First-principles data

With AM05, we obtain for Li2HfCoP2 (P-4m2) a net spin moment of 0.08 μB/atom.
Calculations on Sn2V2Te5 (P-3m1, #164) (same cell size and shape as Ge2V2Te5) with rVV10 yield a net spin moment of 0.47 μB/atom.
With DFT-PBE, we obtain for Fe3GeS4O (P-6m2, #187) a net spin moment of 1.24 μB/atom.
Calculations on CrS2 (P-3m1) with DFT (LDA) yield a net spin moment of 0.68 μB/atom.